{"compound": "trigonal TiMo3S4Te4", "space_group": "P3m1", "method": "r²SCAN+D3(BJ)", "DOS within ~0.4 eV of E_F [states/eV per atom]": 0.329}
{"compound": "trigonal HfV3S3Se5", "space_group": "P3m1", "method": "rVV10", "DOS within ~0.4 eV of E_F [states/eV per atom]": 0.643, "spin polarization ratio near the Fermi energy [%]": 63.20, "isotropic shear modulus μ (Hill approximation) [GPa]": 22.08, "VRH Young's modulus [GPa]": 55.44, "single-crystal elastic constant C11 [GPa]": 101.0, "single-crystal elastic constant C12 [GPa]": 29.67}
{"compound": "CoPt2Ni", "space_group": "P2/m", "system": "+1.2% biaxial strain in the (001) plane", "method": "EAM (force field)", "remark": "without LO-TO splitting", "highest phonon wavenumber at q = 0 (without LO–TO splitting) [cm⁻¹]": 246}
{"compound": "Cs4SeS5", "space_group": "Cm", "method": "DFT (PBEsol)", "formation enthalpy [eV/atom]": -0.88}
{"compound": "tetragonal Mg2AgInSe4", "space_group": "I-42m", "system": "+1.5% biaxial strain parallel to (100)", "method": "hybrid DFT (HSE06)", "remark": "without LO-TO splitting", "highest phonon wavenumber at q = 0 (without LO–TO splitting) [cm⁻¹]": 276}
{"compound": "NiPtAg2O4", "space_group": "P2/m", "system": "+3% uniaxial strain along [010]", "method": "DFT (PBEsol)", "volume per atom [A^3/atom]": 12.8}
{"compound": "tetragonal BaInGa3", "space_group": "I-4m2", "system": "+1% biaxial strain parallel to (001)", "method": "PET-MAD-S 1.6 (machine-learned potential)", "lowest zone-centre optic mode frequency (negative when imaginary) [cm⁻¹]": 61.80}
{"compound": "Pt3Au2", "space_group": "P-3m1", "method": "hybrid DFT (HSE06)", "remark": "without LO-TO splitting", "highest phonon wavenumber at q = 0 (without LO–TO splitting) [cm⁻¹]": 154}
{"compound": "GeO2", "space_group": "Ibam", "system": "at 6 GPa", "method": "DD-RSH-CAM", "computed lowest direct bandgap [eV]": 6.706, "observed": "GeO2 (rutile, P42/mnm) at ambient pressure: band gap 4.68 eV"}
{"compound": "tetragonal KAgAlGaS4", "space_group": "I-4", "method": "SevenNet-0 (machine-learned potential)", "volume per atom [A^3/atom]": 24.6}
{"compound": "cubic RhIn2", "space_group": "Fm-3m", "method": "DFT (r2SCAN)", "lowest zone-centre optic mode frequency (negative when imaginary) [cm⁻¹]": 142.3}
{"compound": "monoclinic TiIn3N4", "space_group": "Pm", "method": "hybrid DFT (HSE06)", "formation enthalpy [eV/atom]": -0.22}
{"compound": "In2AsP", "space_group": "P4/mmm", "method": "WC", "DOS within ~0.4 eV of E_F [states/eV per atom]": 0.506}
{"compound": "SrSnNb2O8", "space_group": "C2/m", "method": "DFT (r2SCAN)", "remark": "doubtful", "average electron effective mass [mₑ]": 2.87}
{"compound": "monoclinic Cd3Zn3S2Se4", "space_group": "Cm", "method": "HSE12s", "computed band gap [eV]": 2.18}
{"compound": "SnMgSe2", "space_group": "P63mc", "system": "+0.8% uniaxial strain along [1-100]", "method": "hybrid DFT (HSE06)", "computed lowest direct bandgap [eV]": 2.057}
{"compound": "trigonal VWSe3Te", "space_group": "P3m1", "method": "HSE06+D3(BJ)", "lowest zone-centre optic mode frequency (negative when imaginary) [cm⁻¹]": 32.42}
{"compound": "CuO", "space_group": "Fm-3m", "method": "r²SCAN+D3(BJ)", "DOS within ~0.4 eV of E_F [states/eV per atom]": 0.714, "largest normal-mode wavenumber at the simulation cell's Brillouin-zone center [cm⁻¹]": 464.0}
{"compound": "tetragonal YPt2Cu", "space_group": "P4/mmm", "method": "N12", "DOS within ~0.2 eV of E_F [states/eV per atom]": 0.169, "⟨v_F⟩ [10⁵ m/s]": 6.894}
{"compound": "zinc-blende beryllium sulfide", "system": "at p = 4.5 GPa", "method": "DFT (r2SCAN)", "remark": "without LO-TO splitting", "highest phonon wavenumber at q = 0 (without LO–TO splitting) [cm⁻¹]": 600}
{"compound": "HgZnTe2", "space_group": "P-4m2", "method": "DFT (r2SCAN)", "formation enthalpy [eV/atom]": -0.37}
{"compound": "trigonal germanium disulfide (GeS2)", "space_group": "P3121", "system": "(0001) plane strained biaxially by +1.5%, remaining dimensions unchanged", "method": "CHGNet 0.3.0 (machine-learned potential)", "remark": "without LO-TO splitting", "highest phonon wavenumber at q = 0 (without LO–TO splitting) [cm⁻¹]": 326}
{"compound": "NaLiZnGeSe4", "space_group": "Pc", "method": "DFT (PBEsol)", "mean Li–neighbor distance (4 nearest neighbors) [Å]": 2.607, "mean Na–neighbor distance (4 nearest neighbors) [Å]": 2.796}
{"compound": "tetragonal SrCu2O2", "space_group": "I41/amd", "system": "-1% strain applied along the [001] axis", "method": "DFT (r2SCAN)", "remark": "without LO-TO splitting", "highest phonon wavenumber at q = 0 (without LO–TO splitting) [cm⁻¹]": 622}